DFT results

CsRbSmYS4 [Pmma, #51] by GGA-PBEsol -> f → unoccupied band transition energy within Hubbard-I 6.6 eV
TlRhO2(OH)2 [C2/c] by r²SCAN+rVV10 -> K0 107 GPa
Be9C3N2 [Pnnm, #58], V(N)⁰ defect, N-rich regime by r²SCAN -> defect formation enthalpy ΔHf 5.49 eV
Sr3Sn5 [Cmcm, #63] by r²SCAN -> magnetic moment 0.00 μ_B/atom
Mn3Ni12Au [P4/mmm, #123] by r²SCAN -> V/N 11.5 Å^3/atom
GdBi7In8S24 [Cm, #8] by r²SCAN+rVV10 -> crystal density 5.53 g/cc, energy above the lowest-energy combination of other phases 34 meV/atom, cohesive energy (E_coh) 3.62 eV atom⁻¹
KGdRu3Si2As [P4/nmm] by r²SCAN (remark: the magnetic order is undecided) -> magnetic moment 0.90 μ_B/atom
Mg2Ni3Ga [R-3m] by r²SCAN -> crystal density 6.02 g/cc, energy above the lowest-energy combination of other phases -37 meV/atom, cohesive energy (E_coh) 3.70 eV atom⁻¹, N(EF) 0.38 per eV per atom
ordered Hg0.125Cd0.875Te [F-43m, #216] by HSE06+D3 -> computed energy gap including spin-orbit interaction 1.08 eV, crystal density 6.23 g/cc, energy above the lowest-energy combination of other phases 4 meV/atom
Mg4InPTe4 [P21, #4], carriers: holes by HSE06 with spin-orbit coupling where it matters, averaged at 300 K, over all directions -> ⟨mh*⟩ (HSE06) 0.86 m0
Tb2FeSe4 [Pnma, #62] by r²SCAN -> crystal density 5.95 g/cc, energy above the lowest-energy combination of other phases 60 meV/atom
CsTh2AsP2 [P-3m1] by HSE06 with spin-orbit coupling -> computed electronic band gap 1.25 eV
Hf2AsN2 [P-3m1, #164], (01-14) surface plane by r²SCAN -> specific surface energy 1.15 J/m²
La4GeN3 [P21/m, #11] by r²SCAN -> modulus of rigidity (G) 38 GPa, elastic modulus (E) 101 GPa
YV3O6 [C2/m, #12] by r²SCAN -> V/N 11.8 Å^3/atom
TiNi2Cu [I4/mmm] by r²SCAN -> magnetic moment 0.00 μ_B/atom
Cu6Mg3Zn4Al4Se16 [P1, #1] by DD-r²SCANH with spin-orbit coupling -> smallest vertical gap relative to the band gap Eg, both from DD-r2SCANH 0.00 eV
ScHf11N16 [P2, #3] by r²SCANh -> computed electronic band gap 2.12 eV
Pt2HgGa [P4/mmm, #123], (001) surface plane by learned potential, on a structure that it relaxed and DFT didn't -> O adsorption energy from a machine-learned potential (geometry optimized with that potential, not DFT) 2.69 eV, E_ads of OH (MLIP energy and geometry, no DFT relaxation) 0.74 eV, adsorption energy difference (O minus OH) from a machine-learning interatomic potential at its own optimized geometry without DFT reoptimization 1.95 eV
CaLa4CeNb6O24 [P-1] by HSE -> computed electronic band gap 3.11 eV
Hf4Ni3Pd9 [P-6m2] by r²SCAN -> formation energy per atom -0.75 eV atom⁻¹
Ti7In2B12 [Immm, #71] by GGA-PBEsol -> formation energy per atom -0.94 eV atom⁻¹
Cu17ZnP9 [I-4m2, #119], (301) surface plane, slab: large by r²SCAN -> E_ads of H2O (r2SCAN) -0.61 eV, E_ads of NH3 (r2SCAN) -1.03 eV, adsorption energy of H2O relative to that of NH3 at the r²SCAN level 0.42 eV
TaI2Cl2 [Immm] by r²SCAN+rVV10 -> crystal density 5.57 g/cc, energy above the lowest-energy combination of other phases -15 meV/atom, cohesive energy (E_coh) 3.89 eV atom⁻¹
SrCa3Ni13 [R3m] by r²SCAN (remark: the magnetic order is undecided) -> magnetic moment 0.00 μ_B/atom
Th5Pt2In4 [Pbam], (401) surface by r²SCAN -> specific surface energy 1.14 J/m²
Ac3Ni4Rh2B6C3 [I4/mmm, #139], (112) surface plane, NM calculation by GGA-PBEsol -> work function φ 3.33 eV
CsTaTeO6 [P4122, #91] by r²SCAN -> V/N 15.3 Å^3/atom
KBa3Sr4Ir4Ta4O24 [P-43m, #215], species: O2 by r²SCAN -> reaction energy for O2 evolution 2.97 eV per molecule, mass of O2 liberated in step 1 per unit mass of starting material 1.2 %
Sr4Be2Sb2S3 [P-3m1] by r²SCAN+rVV10 -> V/N 25.5 Å^3/atom
CaCdZnAs2 [P3m1, #156] by r²SCAN -> magnetic moment 0.00 μ_B/atom
ScNb2Os4Al [P4/mmm, #123], (201) surface plane by r²SCAN -> work function φ 4.00 eV